Computed values

When Ba5O2Sb2 (C2/m, No. 12) is calculated with evGW0 from r2SCAN, the least direct gap by evGW0 is 2.05 eV.

We ran r2SCAN meta-GGA on N16RuY7Zr8 (P-1, No. 2) and found that its net moment is 0.00 μB/atom.

We ran r2SCAN meta-GGA on Fe3Ni6Zn (P21/m) and found that its shear modulus is 84 GPa and its Young's modulus is 220 GPa.

When xanthiosite (As2Ni3O8) is calculated with r2SCAN+U, the net moment is 0.00 μB/atom.

When BiIn7S48Sc24 (R3, No. 146) is calculated with r2SCANh, the volume is 21.5 Å³/atom.

We ran r2SCAN meta-GGA on Mg2RhZn3 (R-3m, No. 166) and found that its energy of formation is -0.40 eV/atom.

We ran r2SCAN meta-GGA on Zr4Al3 (P6/mmm) and found that its density is 5.36 g/cm³, its energy above competing phases is -42 meV/atom, its cohesive energy is 5.30 eV/atom and its states at Fermi level is 0.47 per eV per atom. Measurements on it find a density of 5.3 g/cm³ (theoretical density).

We ran r2SCAN+rVV10 on BNi3Sr (Imma, No. 74) and found that its shear modulus is 52 GPa and its Young's modulus is 135 GPa.

We ran r2SCAN meta-GGA on L12 MnZn3 (Pm-3m) and found that its mean energy of a set of vacancies is 0.86 eV.

When Pt3Si2Tm (C2/m, No. 12) is calculated with r2SCAN meta-GGA, the bulk modulus is 183 GPa.

We ran r2SCAN meta-GGA on a (01-12)-oriented C3Ga2Ta5 surface (R-3m, No. 166) and found that its adsorption energy of whole H2O in r2SCAN is -0.83 eV.

When the (010) surface of MgZn2O3 (Cmc21) is calculated with r2SCAN meta-GGA, the surface energy is 1.23 J/m2.